Zn2AsI (space group I-42d) by r2SCAN → ΔHf -0.4 eV per atom